First-principles data

Calculations on Ca2SrBaO2Te2 (No. 156) with r²SCAN yield a volume of 29.6 Å³/atom. With HSE, we obtain for BaSrAuAs (F-43m) a calculated band gap of 0.88 eV. With DFT-LDA, we obtain for V3S5Se (Cm) (remark: doubtful: it includes the strain energy of another functional's geometry) a formation energy of -1.00 eV/atom. With GGA-PBEsol, we obtain for aluminum vanadate (No. 13) a volume of 9.1 Å³/atom. Calculations on SnCa6O8 (No. 225) with HSE (remark: doubtful) yield a hole mass (harmonic mean over directions) of 2.810 m_e. Calculations on Zn3La2Ge (No. 25) with DFT-LDA yield a formation energy of -0.50 eV/atom. With GGA-PBEsol, we obtain for Ba4OSe3 (R-3m) a mean electron effective mass of 0.42 m_e. With GGA-PBEsol, we obtain for CdZn2BeSeTe3 (No. 6) (at 4 GPa) (remark: doubtful) a static dielectric constant of 10.3. With r²SCAN, we obtain for manganese sulfide (No. 36) (on the lattice of MnSe) a net magnetic moment of 0.00 μB/atom. Calculations on BiPbAu (No. 156) with r²SCAN (remark: doubtful: it relaxed to a cell whose proportions differ from the given one's by over 8%) yield a lowest optical phonon at the zone centre (negative if imaginary) of 63.47 cm⁻¹. Calculations on AlInO3 (No. 12) with rVV10 yield a formation energy of -2.39 eV/atom. Calculations on Bi3S3O2 (No. 139) (+3% uniaxial strain along [100], other dimensions held) with PET-OMAD-S+D3(BJ) (machine-learned potential) yield an energy relative to the unstrained cell of 7.395 meV/atom and a uniaxial stress, positive in tension of 3.930 GPa. Calculations on ZnCo4Cr3 (No. 166) with GGA-PBEsol yield a density of states within about 0.2 eV of the Fermi level of 0.911 states/eV per atom, a spin polarisation near the Fermi level of 91.60 %, a shear modulus (Hill average) of 92.05 GPa, a Young's modulus (Hill average) of 244.6 GPa, an elastic constant C11 of 413.0 GPa and an elastic constant C12 of 174.6 GPa. Calculations on WPtAgAl (F-43m) with HSE yield a formation energy of 0.31 eV/atom. With HSE, we obtain for MoTiP2 (No. 164) a density of states within about 0.2 eV of the Fermi level of 0.315 states/eV per atom and a mean Fermi velocity of 4.383 10⁵ m/s. Calculations on Mg2BaAs2 (No. 139) with GGA-PBEsol yield a volume of 25.1 Å³/atom. Calculations on AlB2N3 (No. 44) (+1% biaxial strain in the (010) plane) with r²SCAN yield a lattice constant a of 2.751 Å, a lattice constant b of 8.143 Å, a lattice constant c of 3.954 Å, a density of 3.397 g/cm³, a mean distance to the nearest neighbour of 1.617 Å and a shortest distance from N to its first shell of neighbours of 1.569 Å. Calculations on TiHgCu2Se4 (No. 121) with r²SCAN yield a lowest optical phonon at the zone centre (negative if imaginary) of 34.89 cm⁻¹. Calculations on AlGa3N2P2 (No. 160) with PET-OMat-S (machine-learned potential) yield a volume of 16.0 Å³/atom. With WC, we obtain for AuBa2N (No. 160) a calculated smallest direct gap of 1.045 eV. Calculations on BeHgZn2Te4 (P-4m2) with SevenNet-l3i5 (machine-learned potential) yield a formation energy of -0.35 eV/atom. With PET-OMat-S (machine-learned potential), we obtain for Ca2AuNi2 (Immm) a lowest optical phonon at the zone centre (negative if imaginary) of 81.00 cm⁻¹. With rSCAN, we obtain for Al3RhRu3Mo (No. 38) a density of states within about 0.2 eV of the Fermi level of 0.217 states/eV per atom. With r²SCAN, we obtain for Y2AsTe (No. 166) (on the lattice of Sc2AsTe) a density of states within about 0.2 eV of the Fermi level of 0.309 states/eV per atom and a mean Fermi velocity of 7.399 10⁵ m/s.